Computed values

crystal; symmetry; functional; result
La₄PN₂Te₂; C2/m; r²SCAN+rVV10; me* 5.90 m_e
FeZnRb₄Cs₂O₅; Cm; r²SCAN+U; "electron DOS effective mass 0.45 m_e; effective density of states for electrons at T = 300 K 7.7e+18 cm⁻³; gap to the next-higher conduction band in the same spin channel 0.83 eV; density of states effective mass of holes 20 m_e; effective DOS Nv (T = 300 K) 2.2e+21 cm⁻³; E(VB) − E(VB−1) in the spin channel of the valence-band maximum 0.00 eV"
ZnIr₃Mg₂Y₃; Amm2; r²SCAN; incompressibility 106 GPa
Ir₄Sr₃Si₄; Immm; r²SCAN; "average Sr Bader charge 1.39 e; average Ir Bader charge -1.61 e; average Si Bader charge 0.57 e"
monazite-type TbPO₄; -; r²SCAN; "shear modulus μ 68.6 GPa; Young's modulus E 177 GPa; Poisson's coefficient ν 0.29; mass density 6.16 g cm⁻³; bulk modulus −V(∂P/∂V) 138 GPa; universal anisotropy 0.32"
Ba6RhPtAu2; R3; r²SCAN; "Drude plasma frequency 1.94 eV; square root of the mean-square Fermi velocity 2.82 ×10⁵ m/s; ρ0λ product 40.7 ×10⁻¹⁶ Ω m²; ωp,min 1.88 eV; largest principal plasma frequency 2.07 eV; best-axis ρλ 38.8 ×10⁻¹⁶ Ω m²"
RhSe₂; Pnnm; r²SCAN; mean imaginary part of the interband dielectric function from 800 to 2500 nm 17
Ga₂Fr₂As₂O₇; Imm2; r²SCAN; "average QTAIM atomic volume of Fr 41.1 Å3; average QTAIM atomic volume of Ga 9.0 Å3; average QTAIM atomic volume of As 20.4 Å3; average QTAIM atomic volume of O 16.9 Å3"
RbCs₂Sb₂Br₉; P-3m1; r²SCAN+rVV10; "magnitude of the Rb quadrupole coupling constant 0.498 MHz; highest NQR transition frequency for Rb 0.249 MHz; Sb-site Vzz -3.70 ×10²¹ V/m²; EFG asymmetry (Sb) 0.00; magnitude of the Sb quadrupole coupling constant 48.6 MHz; highest NQR transition frequency for Sb 14.6 MHz"
KAu(SO4)2; P-1; r²SCAN; "shortest S–O distance 1.44 Å; shortest Au–O distance 2.00 Å; shortest K–O distance 2.86 Å"
CuCrTi₂; P4/mmm; r²SCAN; "R at λ = 450 nm 48 %; R at λ = 550 nm 51 %; R at λ = 633 nm 53 %; R at λ = 650 nm 53 %"
Mo₇W₅; C2/m; r²SCAN; "C44 123 GPa; C55 171 GPa; C66 123 GPa; C15 -0.4 GPa; C25 0.7 GPa; C35 0.0 GPa"
CaTe; P6₃/mmc; r²SCAN shifted to the HSE06 gap+SOC; "computed absorption onset relative to the band gap 0.67 eV; direct absorption onset at α = 10 μm⁻¹ 3.48 eV; α_direct at λ = 589 nm 0.00 per μm; ideal solar cell efficiency η (thickness L = 0.5 μm, direct absorption) 5.6 %"
Sr2CuP2; C2/m; r²SCAN; "per-atom electron population of the occupied Cu(3d) states 9.8; occupied Cu 3d band center relative to the Fermi level -3.76 eV; per-atom electron population of the occupied P(3p) states 4.6; occupied P 3p band center relative to the Fermi level -3.06 eV"
Pt₃Rb₂Se₄; Fmmm; r²SCAN+rVV10 shifted to the HSE06 gap; "long-wavelength index of refraction 2.68; clamped-ion dielectric permittivity ε(∞) 7.18; refractive index at a wavelength of 589 nm 3.12; optical birefringence (λ → ∞) 0.036; optical anisotropy Δn (589 nm) 0.404; direct absorption onset at α = 1 μm⁻¹ 2.05 eV"
Cu₄Ti₃; I4/mmm; r²SCAN; mean imaginary part of the interband dielectric function from 800 to 2500 nm 25